r2SCAN gives KTlH$_{2}$Br$_{4}$ (I422, tetragonal) a volume of 28 Å³/atom.
PBEsol+D3(BJ) predicts that BaAg2SiSe4 (I-42m) (+1% biaxial strain in the (001) plane) (remark: doubtful: the gap is so narrow that the bands may be crossed or inverted) has a calculated band gap of 0.1 eV. In experiments on unstrained BaAg2SiSe4 (tetragonal, I-42m), the band gap is 1.83 eV.
PBEsol gives Sr2IrGaN (P4/mmm) a density of states within about 0.2 eV of the Fermi level of 0.556 states/eV per atom, a shear modulus (Hill average) of 33.24 GPa, a Young's modulus (Hill average) of 86.86 GPa, an elastic constant C11 of 114.7 GPa, an elastic constant C12 of 13.44 GPa and an elastic constant C13 of 43.18 GPa.
r2SCAN predicts that TaIrCuAl (F-43m, cubic) has a bulk modulus of 226 GPa.
PET-OMat-S (machine-learned potential) gives Na$_{4}$Ni$_{3}$Pd$_{3}$ (Cm, monoclinic) a bulk modulus of 50 GPa.
TM predicts that VPt$_{5}$ (P4/mmm, tetragonal) has an energy of formation of -0.3 eV/atom.
MACE-MPA-0 (machine-learned potential) predicts that TaNi$_{2}$Cu (P4/mmm, tetragonal) (remark: without LO-TO splitting) has a top optical phonon of 213 cm-1.
PBEsol gives BeCdZn$_{2}$Se$_{4}$ (Pmm2, orthorhombic) a mean electron mass of 0.12 m_e.
r2SCAN predicts that CMo$_{2}$ (P-3m1, trigonal) (biaxial ε$_{∥}$ = +0.75%, (10-10) plane) has a volume of 13 Å³/atom.
PBEsol predicts that Rb$_{2}$SrSnTe$_{4}$ (I-42m, tetragonal) has a bulk modulus of 16 GPa.
PBEsol gives MgGaAlS$_{2}$Te$_{2}$ (P1, triclinic) a hole mass (harmonic mean over directions) of 1.010 m_e, a shear modulus (Hill average) of 17.01 GPa, a Young's modulus (Hill average) of 43.65 GPa, a highest zone-centre vibration of the computed cell of 414.6 cm⁻¹, a Poisson's ratio (Hill average) of 0.283 and a longitudinal speed of sound in a polycrystal of 3.790 km/s.
PET-OMat-S (machine-learned potential) gives Mg$_{2}$ZnCdIn$_{2}$ (P-4m2, tetragonal) (remark: doubtful: the cell and its end members may not have kept one structure) an energy of mixing from MgZnIn and MgCdIn in the F-43m structure of 2.059 meV/atom.
BEEF-vdW predicts that Sc$_{3}$CoIn$_{2}$ (P4/mmm, tetragonal) (biaxial ε$_{∥}$ = +1.2%, (110) plane) has a net moment of 0.1 μB/atom.
r2SCAN predicts that AlLaZnIn2 (I4mm) has a phonon-limited resistivity at 300 K of 20 μΩ cm.
PBEsol predicts that VCo$_{2}$Zn (P4/mmm, tetragonal) (sheared by +4.5% between the [110] and [001] axes) (remark: without LO-TO splitting) has a top optical phonon of 295 cm-1.
HSEsol gives CsTaAs2 (I-42d) a calculated band gap of 0.3 eV.